Computed values

r2SCAN run on NiRuSi4 in P4/mmm, No. 123, Mn replacing Ru, site fraction 1/4 (remark: doubtful: it includes the strain energy of another functional's geometry) finished: energy of substitution = 0.86 eV
MACE-MPA-0 (machine-learned potential) run on MoSi6W2 in C222, No. 21, Mn replacing Mo, site fraction 1/4 finished: energy of substitution = 0.64 eV
LAK run on PbS2Zn in R3m, No. 160, Br replacing S (3-fold site), site fraction 1/14 (remark: doubtful: it includes the strain energy of another functional's geometry) finished: energy of substitution = 0.28 eV
PBE+D3(BJ) run on S2SnTe2Ti in P3m1, No. 156, Sb replacing Sn, site fraction 1/4 finished: energy of substitution = 0.38 eV
PET-OMat-S (machine-learned potential) run on HfTe2 in P-3m1, P substituting for Te, 1 in 18 (remark: doubtful: it includes the strain energy of another functional's geometry) finished: energy of substitution = 0.50 eV
PBE+D3 run on AlBN2 in P-4m2, No. 115, Pb replacing Al, site fraction 1/8 (remark: doubtful: it includes the strain energy of another functional's geometry) finished: energy of substitution = 9.11 eV
LDA run on Ga3NAs2 in P3m1, Ge substituting for As (site 1 of 2), 1 in 8 finished: energy of substitution = 0.92 eV
PBEsol run on Al2Fe3Si3 in P-1, No. 2, Ga replacing Si (11-fold site), site fraction 1/12 finished: energy of substitution = 1.02 eV
SevenNet-0 (machine-learned potential) run on In2S3 in R-3c, Ge substituting for In, 1 in 12 finished: energy of substitution = 0.99 eV
PBE run on Al12NbTa2W in Pmmm, No. 47, Cd replacing Al (site 1 of 6), site fraction 1/24 (remark: doubtful: it includes the strain energy of another functional's geometry) finished: energy of substitution = 0.68 eV
PBE+D3(BJ) run on HfTiCl8 in P2, Zr substituting for Ti, 1 in 4 finished: energy of substitution = -1.30 eV
PBEsol run on Ge2S5Sc2, Cl replacing S (next to 3 Sc) in a sheet, site fraction 1/20 finished: energy of substitution = -0.09 eV
LDA run on ordered Cd0.2Zn0.8S0.2Se0.8 in Cm, No. 8, Sb replacing Zn (site 1 of 4), site fraction 1/12 (remark: doubtful: it includes the strain energy of another functional's geometry) finished: energy of substitution = 2.41 eV
r2SCAN run on InAlAsSb in R3m, Ge substituting for As, 1 in 7 (remark: doubtful: it includes the strain energy of another functional's geometry) finished: energy of substitution = 0.97 eV
PBE run on Zn3CdSe4 in P-43m, Mg substituting for Cd, 1 in 4 finished: energy of substitution = -1.28 eV
PW91 run on BaCl2F2Mg in Cm, No. 8, O replacing Cl (site 2 of 4), site fraction 1/8 finished: energy of substitution = 2.04 eV
PBE run on ordered In1.5Ga0.5O3 in R3, No. 146, Ti replacing Ga, site fraction 1/4 finished: energy of substitution = -3.07 eV
PBE+D3(BJ) run on ordered Sn0.5Ge0.4Si0.1 in Cm, No. 8, Sb replacing Sn (site 3 of 5), site fraction 1/15 (remark: doubtful: it includes the strain energy of another functional's geometry) finished: energy of substitution = 0.34 eV
revPBE run on Al3CuNi in P3m1, No. 156, Cd replacing Al (next to 6 Al, 2 Cu and 3 Ni), site fraction 1/18 (remark: doubtful: it includes the strain energy of another functional's geometry) finished: energy of substitution = 0.89 eV
LDA run on AsGa2InP2 in P3m1, No. 156, S replacing P (next to 4 Ga), site fraction 1/8 finished: energy of substitution = 0.14 eV
PBEsol run on LiPtGa2 in Fm-3m, Mg substituting for Ga, 1 in 16 finished: energy of substitution = -0.15 eV
LDA run on Pb2SnSe3 in P-3m1, Au substituting for Sn, 1 in 4 (remark: doubtful: it includes the strain energy of another functional's geometry) finished: energy of substitution = 1.87 eV
PW91 run on MgS2SeZn2 in P3m1, No. 156, As replacing Se, 1 in every 4, with +1.5% equibiaxial strain parallel to (0001) in the ordered crystal's frame (remark: doubtful: it includes the strain energy of another functional's geometry) finished: energy of substitution = 2.01 eV
PET-MAD-S 1.6 (machine-learned potential) run on Au5Sb in R32, No. 155, Si replacing Sb, site fraction 1/4 finished: energy of substitution = 0.05 eV
PBE run on AsGa3In4P6 in Cm, No. 8, C replacing P (site 5 of 6), site fraction 1/12 (remark: doubtful: it includes the strain energy of another functional's geometry) finished: energy of substitution = 3.16 eV
MACE-MPA-0 (machine-learned potential) run on L10 CuNi in P4/mmm, Al substituting for Ni, 1 in 16 finished: energy of substitution = -1.51 eV
r2SCAN run on NaS2 in I-42d, Se substituting for S (4-fold site), 1 in 16 (remark: doubtful: it includes the strain energy of another functional's geometry) finished: energy of substitution = 0.14 eV
PBE run on B2InO6V in R-3, No. 148, Sn replacing vanadium, site fraction 1/4 finished: energy of substitution = 2.60 eV
PBEsol run on trigonal Te in P3_221, No. 154, substitutional Se, site fraction 1/27 (remark: doubtful) finished: energy of substitution = 0.02 eV
PBEsol run on CaPd5 in P6/mmm, No. 191, Na replacing Ca, +1.6% biaxial strain in the (0001) plane, 1/6 doping finished: energy of substitution = 2.39 eV
PET-OMat-S (machine-learned potential) run on Ge2Sc2Te5 in P-3m1, No. 164, Hf replacing Sc, site fraction 1/8 (remark: doubtful: it includes the strain energy of another functional's geometry) finished: energy of substitution = 1.26 eV
LDA run on C2SiV in P3m1, No. 156, Ga replacing Si, site fraction 1/9 (remark: doubtful: it includes the strain energy of another functional's geometry) finished: energy of substitution = 1.30 eV